{"formula": "La₃Ga₄Cl", "sg": "I4/mcm, no. 140", "xc": "r²SCAN", "real part of the dielectric function at 633 nm": 4.1, "absorptive part ε2 of the complex permittivity for 633 nm light": 20}
{"formula": "BaIr₂P₂", "sg": "C2/c, no. 15", "xc": "r²SCAN", "real part of the dielectric function at 633 nm": 2.9, "absorptive part ε2 of the complex permittivity for 633 nm light": 16}
{"formula": "Pt₄Cu₂In₂B", "sg": "I4/mmm, no. 139", "xc": "r²SCAN", "real part of the dielectric function at 633 nm": 2.6, "absorptive part ε2 of the complex permittivity for 633 nm light": 15}
{"formula": "Ta₃NiRu₂", "sg": "Cmmm, no. 65", "xc": "r²SCAN", "real part of the dielectric function at 633 nm": 6.7, "absorptive part ε2 of the complex permittivity for 633 nm light": 24}
{"formula": "CaNi₂B", "sg": "P6₂22, no. 180", "xc": "r²SCAN", "real part of the dielectric function at 633 nm": -6.6, "absorptive part ε2 of the complex permittivity for 633 nm light": 18}
{"formula": "YPdAs₂", "sg": "P4/nmm, no. 129", "xc": "r²SCAN", "real part of the dielectric function at 633 nm": -3.2, "absorptive part ε2 of the complex permittivity for 633 nm light": 7.0}
{"formula": "Y2Si3", "sg": "Imm2", "xc": "r²SCAN", "real part of the dielectric function at 633 nm": 4.5, "absorptive part ε2 of the complex permittivity for 633 nm light": 19}
{"formula": "Sc₂IrZn", "sg": "Fm3̄m, no. 225", "xc": "r²SCAN", "real part of the dielectric function at 633 nm": 0.24, "absorptive part ε2 of the complex permittivity for 633 nm light": 8.9}
{"formula": "TaPd₈", "sg": "I4/mmm, no. 139", "xc": "r²SCAN", "real part of the dielectric function at 633 nm": -1.3, "absorptive part ε2 of the complex permittivity for 633 nm light": 27}
{"formula": "HfCoAs", "sg": "Pnma, no. 62", "xc": "r²SCAN", "real part of the dielectric function at 633 nm": 5.7, "absorptive part ε2 of the complex permittivity for 633 nm light": 21}
{"formula": "Ca₂Au₄Zn₃Sn", "sg": "P4̄m2, no. 115", "xc": "r²SCAN", "real part of the dielectric function at 633 nm": -15, "absorptive part ε2 of the complex permittivity for 633 nm light": 17}
{"formula": "MoNi", "sg": "P2₁/m, no. 11", "xc": "r²SCAN", "real part of the dielectric function at 633 nm": 3.0, "absorptive part ε2 of the complex permittivity for 633 nm light": 34}
{"formula": "Ca3Hf2ZrP6", "sg": "C2/m", "xc": "r²SCAN", "real part of the dielectric function at 633 nm": 4.7, "absorptive part ε2 of the complex permittivity for 633 nm light": 16}
{"formula": "PaC2", "sg": "I4/mmm", "xc": "r²SCAN", "real part of the dielectric function at 633 nm": 0.99, "absorptive part ε2 of the complex permittivity for 633 nm light": 11}
{"formula": "CaNiGe₂Si", "sg": "I4mm, no. 107", "xc": "r²SCAN", "real part of the dielectric function at 633 nm": 3.0, "absorptive part ε2 of the complex permittivity for 633 nm light": 16}
{"formula": "La2Cu5Al5", "sg": "Pmmm", "xc": "r²SCAN", "real part of the dielectric function at 633 nm": -1.8, "absorptive part ε2 of the complex permittivity for 633 nm light": 24}
{"formula": "Sc₃Mg₃PdGe₂", "sg": "P6̄2m, no. 189", "xc": "r²SCAN", "real part of the dielectric function at 633 nm": 3.3, "absorptive part ε2 of the complex permittivity for 633 nm light": 19}
{"formula": "Zr2CAs", "sg": "P63/mmc", "xc": "r²SCAN", "real part of the dielectric function at 633 nm": 7.9, "absorptive part ε2 of the complex permittivity for 633 nm light": 14}
{"formula": "Ba2Ag2In3", "sg": "C2/m", "xc": "r²SCAN", "real part of the dielectric function at 633 nm": -5.4, "absorptive part ε2 of the complex permittivity for 633 nm light": 15}
{"formula": "Mg13Ag3", "sg": "P-6m2", "xc": "r²SCAN", "real part of the dielectric function at 633 nm": -31, "absorptive part ε2 of the complex permittivity for 633 nm light": 20}
{"formula": "BaLaPd₂", "sg": "P2₁/m, no. 11", "xc": "r²SCAN", "real part of the dielectric function at 633 nm": 1.3, "absorptive part ε2 of the complex permittivity for 633 nm light": 14}
{"formula": "Ca₃Ag₂", "sg": "P4/mbm, no. 127", "xc": "r²SCAN", "real part of the dielectric function at 633 nm": -11, "absorptive part ε2 of the complex permittivity for 633 nm light": 6.4}
{"formula": "europium disilicide", "sg": "P6/mmm, no. 191", "xc": "r²SCAN", "real part of the dielectric function at 633 nm": -15, "absorptive part ε2 of the complex permittivity for 633 nm light": 16}
{"formula": "LaCuP", "sg": "P-6m2", "xc": "r²SCAN", "real part of the dielectric function at 633 nm": 9.2, "absorptive part ε2 of the complex permittivity for 633 nm light": 15}
{"formula": "TbPtSn", "sg": "P6̄2m, no. 189", "xc": "r²SCAN", "real part of the dielectric function at 633 nm": 2.1, "absorptive part ε2 of the complex permittivity for 633 nm light": 21}
{"formula": "YSc2ZrSb2", "sg": "I4mm", "xc": "r²SCAN", "real part of the dielectric function at 633 nm": 3.5, "absorptive part ε2 of the complex permittivity for 633 nm light": 12}
{"formula": "Ca₂AuAl₇", "sg": "P4̄m2, no. 115", "xc": "r²SCAN", "real part of the dielectric function at 633 nm": 4.8, "absorptive part ε2 of the complex permittivity for 633 nm light": 32}
{"formula": "ErNiSn", "sg": "Pnma, no. 62", "xc": "r²SCAN", "real part of the dielectric function at 633 nm": 1.8, "absorptive part ε2 of the complex permittivity for 633 nm light": 16}
{"formula": "ScTiAg", "sg": "Cmcm", "xc": "r²SCAN", "real part of the dielectric function at 633 nm": -2.8, "absorptive part ε2 of the complex permittivity for 633 nm light": 18}
{"formula": "YMg₆Cu₆", "sg": "Immm, no. 71", "xc": "r²SCAN", "real part of the dielectric function at 633 nm": -14, "absorptive part ε2 of the complex permittivity for 633 nm light": 8.6}
{"formula": "SrAg7Zn5", "sg": "Imm2", "xc": "r²SCAN", "real part of the dielectric function at 633 nm": -20, "absorptive part ε2 of the complex permittivity for 633 nm light": 12}
{"formula": "Ti2PtGa", "sg": "P4/mmm", "xc": "r²SCAN", "real part of the dielectric function at 633 nm": -2.0, "absorptive part ε2 of the complex permittivity for 633 nm light": 17}